{"compound": "ordered CdSiAs0.5P1.5", "space_group": "C2", "method": "DFT (PBEsol)", "volume [Å³ per atom]": 21.5}
{"compound": "ordered ZnS0.25Te0.25Se0.5", "space_group": "Pm", "method": "Stillinger-Weber (force field)", "volume [Å³ per atom]": 23.6}
{"compound": "Pt2Si3", "space_group": "P63/mmc", "method": "r2SCAN meta-GGA", "volume [Å³ per atom]": 15.9}
{"compound": "Zr5RuFe4", "space_group": "P4/mmm", "method": "r2SCAN meta-GGA", "remark": "doubtful", "volume [Å³ per atom]": 16.8}
{"compound": "ordered Ba0.5Sr0.5Ca2P2", "space_group": "C2/m", "method": "DFT-LDA", "volume [Å³ per atom]": 27.9}
{"compound": "InAlGa4PAs5", "space_group": "Cm", "method": "DFT (PBEsol)", "volume [Å³ per atom]": 23.2}
{"compound": "Ba2Ca2SbBiS", "space_group": "I4mm", "method": "DFT (PBEsol)", "volume [Å³ per atom]": 34.6}
{"compound": "In3Ga2P5", "space_group": "Imm2", "method": "HSE06 hybrid DFT", "volume [Å³ per atom]": 23.5}
{"compound": "ordered Sr0.5Ca0.5Te2", "space_group": "P4/nbm", "method": "r2SCAN meta-GGA", "volume [Å³ per atom]": 33.4}
{"compound": "RbSrSb", "space_group": "P4/nmm", "method": "PET-OMAD-S (machine-learned potential)", "volume [Å³ per atom]": 44.2}
{"compound": "CdMgZnS3", "space_group": "Pm", "method": "PET-OMAD-S (machine-learned potential)", "volume [Å³ per atom]": 22.1}
{"compound": "TiRh6Au2", "space_group": "Immm", "method": "PET-OMat-S (machine-learned potential)", "volume [Å³ per atom]": 15.0}